DFT results

RuO2 in P42/mnm, +0.5% biaxial strain in the (110) plane / GFN1-xTB (tight binding) / elastic strain energy: 0.544 meV/atom / average in-plane normal stress (+ tensile, − compressive): 1.626 GPa
Al3B4N7 in R3m, -0.5% uniaxial strain along [11-20] / PET-MAD-S 1.6 (machine-learned potential) / elastic strain energy: 0.254 meV/atom / uniaxial stress σ (positive in tension): -2.121 GPa
Mg6SeS2Te3 in P31m, -0.5% biaxial strain in the (0001) plane / r2SCAN meta-GGA / elastic strain energy: 0.362 meV/atom / average in-plane normal stress (+ tensile, − compressive): -0.396 GPa
Cr4 Ru1 in I4/m, -2% biaxial strain in the (100) plane / MACE-MPA-0 (machine-learned potential) / elastic strain energy: 11.58 meV/atom / average in-plane normal stress (+ tensile, − compressive): -7.625 GPa
In2O3 in Pbcn, +3.6% shear strain between [001] and [010] / DFT (PBEsol) / elastic strain energy: 2.943 meV/atom / shear stress: 2.119 GPa
Au1 In1 Sr1 in Pnma, +1.5% biaxial strain in the (001) plane / PET-OMat-S (machine-learned potential) / elastic strain energy: 1.636 meV/atom / average in-plane normal stress (+ tensile, − compressive): 0.558 GPa
Pt2 S2 Se4 Sn1 in P3m1, +2.4% uniaxial strain along [1-100], other dimensions held / r2SCAN+D3(BJ) / elastic strain energy: 5.838 meV/atom / uniaxial stress σ (positive in tension): 3.597 GPa
SrMgZnF6 in P312, +1% biaxial strain in the (0001) plane / r2SCAN meta-GGA / elastic strain energy: 0.776 meV/atom / average in-plane normal stress (+ tensile, − compressive): 1.101 GPa
B2 V3 in P4/mbm, +1.6% biaxial strain in the (001) plane / SevenNet-l3i5 (machine-learned potential) / elastic strain energy: 6.751 meV/atom / average in-plane normal stress (+ tensile, − compressive): 6.782 GPa
HfZrSi4C6 in Cm, +2% biaxial strain in the (001) plane / SevenNet-l3i5 (machine-learned potential) / elastic strain energy: 9.953 meV/atom / average in-plane normal stress (+ tensile, − compressive): 6.491 GPa
Ir1 Ru5 in Cmmm, -3% biaxial strain in the (001) plane / PET-OMAD-S (machine-learned potential) / elastic strain energy: 51.19 meV/atom / average in-plane normal stress (+ tensile, − compressive): -21.31 GPa
La1 Mo1 N3 in P2₁/m, -2% biaxial strain in the (001) plane / r2SCAN meta-GGA / elastic strain energy: 7.914 meV/atom / average in-plane normal stress (+ tensile, − compressive): -3.541 GPa